## F at the Σ5 (310)[001] symmetric tilt grain boundary in fcc Ir, one solute atom per 0.94 nm²
PBEsol results
remark: the same calculation in r2SCAN missed its lab check
minimum segregation energy over all sites, relative to a substitutional site in bulk Ir (negative if bound): -1.64 eV

## GeSi3 [P-4m2], Ir substituting for Si, ordered alloy, Wyckoff 1c, site NN: 4 Si, d_avg = 2.36 Å
DD-RSH-CAM results
remark: spin-orbit coupling matters here, and is left out; less sure for a partly filled d or f shell; a charge may not be stable; this method missed its lab check
(+1/0) thermodynamic transition level above the valence band edge: 0.46 eV
(+1/0) thermodynamic transition level below the conduction band edge: 0.43 eV
(0/-1) thermodynamic transition level above the valence band edge: 0.69 eV
(0/-1) thermodynamic transition level below the conduction band edge: 0.21 eV

## K [Fm-3m]
r2SCAN results
unit-cell edge length a: 6.748 Å

## hydroxylated (-111) surface of monoclinic HfO2, bearing 2.3 terminal and 2.3 bridging OH groups per square nanometre, reaction O-H* + O-HfBr3* → (O)2HfBr2* + HBr (later ligand exchange; following O-H* + HfBr4 → O-HfBr3* + HBr; the grafted Hf is bonded to two O and one OH of the surface), slab model with a 1.31 nm² lateral cell
transition-state theory on RPBE//r2SCAN+rVV10 results
remark: r2SCAN+rVV10 missed its lab check on barriers; a lower path may exist; other bonds change too; the products lie above the transition state; the saddle may be that of another motion
log10 of the rate constant in s⁻¹ at 100 °C: -5.8
log10 of the rate constant in s⁻¹ at 200 °C: -1.7
log10 of the rate constant in s⁻¹ at 300 °C: 0.9
log10 of the rate constant in s⁻¹ at 400 °C: 2.8

## the aqueous cleavage of the Si-O bond of Si(CH3)2(OH)-OH (a cluster model of a low-k organosilicate) by HF, 3 further explicit waters, etchant at 1 mol/L, associative path
ωB97M-V/C-PCM//B3LYP-D4 results
remark: this method missed its lab check; the change with temperature is unreliable
base-10 logarithm of the per-bond Eyring rate in s⁻¹ at 80 °C and an etchant concentration of 1 mol L⁻¹: -3.0

## layer of adsorbed acetylacetonate ligands on the Al/Rh-terminated RhAl(110) surface, 1.77 nm² cell, acac: acetylacetonate
r2SCAN+rVV10//rev-vdW-DF2 results
remark: not checked against measurements
average formation energy per adsorbate at a coverage of 0.6 nm⁻², relative to gas-phase CH4, H2O and H2: 4.58 eV
average formation energy per adsorbate at a coverage of 1.1 nm⁻², relative to gas-phase CH4, H2O and H2: 4.64 eV
average formation energy per adsorbate at a coverage of 1.7 nm⁻², relative to gas-phase CH4, H2O and H2: 4.72 eV
average formation energy per adsorbate at a coverage of 2.3 nm⁻², relative to gas-phase CH4, H2O and H2: 4.70 eV
average formation energy per adsorbate at a coverage of 2.8 nm⁻², relative to gas-phase CH4, H2O and H2: 4.73 eV
average formation energy per adsorbate at a coverage of 3.4 nm⁻², relative to gas-phase CH4, H2O and H2: 4.87 eV

## α-Al2O3(0001) (hydroxylated, bridging OH: 15.3 nm⁻²), band of the O-H stretch of hydrogen-bonded OH bonded to two Al (the 2nd highest in wavenumber of 4 such; 3 modes per cell) at the reacting site before the step O-H* + O-MoF5* → (O)2MoF4* + HF (earlier: MoF6 binds at O-H and loses F as HF), computational cell 1.4 nm² in area
r2SCAN+rVV10 results
remark: not checked against measurements
absolute IR intensity A per cell (E-field perpendicular to the surface): 81 km/mol

## gas-phase ion-pair formation e⁻ + SiH(NEt2)2 → Si(NEt2)2⁺ + H⁻ + e⁻
ωB97M-V//ωB97X-D3(BJ) results
remark: not checked against measurements
thermochemical reaction threshold ΔE(0 K): 8.21 eV

## 5-layer stack of WSe2 in AbA BaB AcA CaC AcA stacking, site order: bottom to top, uppercase = anion
r2SCAN+rVV10 results
remark: not checked against measurements
VBM at Γ relative to the vacuum level above: -5.081 eV
layer-projected weight of the valence band maximum (VBM) on layer 1 from the bottom: 3 %
layer-projected weight of the valence band maximum (VBM) on layer 2 from the bottom: 18 %
layer-projected weight of the valence band maximum (VBM) on layer 3 from the bottom: 39 %
layer-projected weight of the valence band maximum (VBM) on layer 4 from the bottom: 33 %
layer-projected weight of the valence band maximum (VBM) on layer 5 from the bottom: 8 %

## oxidative attack of H2SO5 on the Ge–Si bond of the Ge(SiH3)(OH)2–SiH3 cluster model of SiGe in water, stepwise oxidation by 1 molar preassociated etchant with 3 added explicit waters
LC-ωPBE-D3(BJ)/SMD//B3LYP-D4 results
remark: this method missed its lab check; a lower path may exist; ωB97M-V's barriers for Ge and SiGe are far above those from measured etch rates
largest free energy barrier at 25 °C measured from the reactants or any preceding minimum: 111.6 kJ/mol
base-10 logarithm of the per-bond Eyring rate in s⁻¹ at 25 °C and a pre-associated etchant concentration of 1 mol L⁻¹: -6.8

## Si impurity at the bcc-Mo Σ19(116)[1-10] STGB, one Mo atom replaced by solute per 0.61 nm² of GB, 1.9 Å from the boundary plane
r2SCAN results
remark: this method missed its lab check
impurity segregation energy with respect to the substitutional position in bulk Mo (negative = attractive): -0.59 eV

## the reaction Ni(CH2CHCH2)2(g) + 3 Al(CH3)3(g) → NiAl3(s) + 15/2 C2H2(g) + 11 H2(g)
CCSD(T) with measured sublimation enthalpies and rev-vdW-DF2's formation energy of the solid results
Δ_rH(298 K): 16.24 eV

## gas-phase EI fragmentation pathway SnH2F2 + e⁻ → SnH2F + F⁺ + 2e⁻
CCSD(T)//ωB97X-D3(BJ) results
remark: not checked against measurements
thermochemical reaction threshold ΔE(0 K): 22.45 eV

## β-N4Si3 [P63/m], Pb substituting for Si, net magnetization 0 μB (q = 0), 1 μB (q = -1)
HISS results
remark: one charge is never the lowest (negative U); such values missed their lab check
spectral width of the emission at T = 0 K (e⁻ capture, initial q = 0): 0.62 eV
emission FWHM at 0 K for hole capture in charge state -1: 0.63 eV

## zinc-blende CdS [F-43m], Ti substituting for Cd
HSE06 results
nearest-neighbour distance d_NN of Ti (neighbour: S), charge +2: 2.28 Å
off-center distance of the Ti dopant, charge state +2: 0.03 Å
nearest-neighbour distance d_NN of Ti (neighbour: S), charge +1: 2.40 Å
off-center distance of the Ti dopant, charge state +1: 0.04 Å
nearest-neighbour distance d_NN of Ti (neighbour: S), charge 0: 2.49 Å
off-center distance of the Ti dopant, charge state 0: 0.03 Å

## wurtzite GaN, As substituting for Ga, charge +1, spin 1/2, about C3v symmetry, nucleus: N with 1 As at 1.91 Å and 3 Ga at 1.99 to 2.01 Å, 3.36 Å from the atom with the most spin, mean of 3 alike
r2SCAN on HSE06 geometries results
remark: this charge is never the stable one
¹⁴N quadrupole coupling constant e²qQ/h: 1.88 MHz
spin-up minus spin-down electron count in the atom's Voronoi cell: 0.107 electrons